Calculated properties

| Crystal | Space group | Case | Method | Remark | Result |
|---|---|---|---|---|---|
| GeO6Si2 | C2 | (001) biaxial strain, ε = +2% | PBE | doubtful | directionally averaged hole effective mass (harmonic mean) 3.550 m0 |
| titanium orthosilicate | P2 | at 5 gigapascals | r²SCAN | doubtful | directionally averaged hole effective mass (harmonic mean) 3.046 m0 |
| Al2BiLaO6 | Fm-3m | using the LaLuAl2O6 cell parameters | r²SCAN | doubtful | directionally averaged hole effective mass (harmonic mean) 1.245 m0 |
| sodium niobate | R3m | +6.75% shear deformation between [1-100] and [11-20] | GLLB-SC | doubtful: the cells may differ in a second way, such as a distortion that only some of them made, so their differences needn't come from the stated change | directionally averaged hole effective mass (harmonic mean) 1.949 m0 |
| monoclinic sodium carbonate | - | - | PBE | doubtful | directionally averaged hole effective mass (harmonic mean) 3.106 m0 |
| ordered Hg0.5Zn0.5S | P3m1 | - | r²SCAN | - | directionally averaged hole effective mass (harmonic mean) 0.304 m0 |
| CsLiCrO4 | F-43m | - | r²SCAN+rVV10 | doubtful | directionally averaged hole effective mass (harmonic mean) 2.673 m0 |
| WMoSSe3 | Cm | -2.4% biaxial strain in the (100) plane, other dimensions held | GFN1-xTB (tight binding) | - | directionally averaged hole effective mass (harmonic mean) 1.460 m0 |
| AlInN4Sc2 | P-4m2 | (001) biaxial strain, ε = -0.75% | PBEsol | doubtful | directionally averaged hole effective mass (harmonic mean) 1.063 m0 |
| Ag2AlGaS4 | Aem2 | - | PBEsol | doubtful: the gap is so narrow that the bands may be inverted | directionally averaged hole effective mass (harmonic mean) 0.922 m0 |
| NbO6ScSr2 | P4/mmm | - | PBEsol | doubtful | directionally averaged hole effective mass (harmonic mean) 1.422 m0 |
| BaCd2P2 | P-3m1 | +0.5% biaxial strain in the (11-20) plane | WC | - | directionally averaged hole effective mass (harmonic mean) 0.122 m0 |
| Ga4AlAs5 | I-4 | -2.4% biaxial strain in the (001) plane | PBEsol | - | directionally averaged hole effective mass (harmonic mean) 0.113 m0; half-trace of the in-plane stress tensor (compression negative) -2.912 GPa |
| AlB4N5 | R3m | (10-10) biaxial strain, ε = -2% | PBEsol | - | directionally averaged hole effective mass (harmonic mean) 0.989 m0; elastic strain energy 14.85 meV/atom; half-trace of the in-plane stress tensor (compression negative) -17.86 GPa |
| Al2NbS8Ta | C2 | (001) biaxial strain, ε = -1.5% | PBEsol | doubtful | directionally averaged hole effective mass (harmonic mean) 1.006 m0 |
| Ge2S2Sc2Te3 | Cm | - | WC | doubtful | directionally averaged hole effective mass (harmonic mean) 0.376 m0 |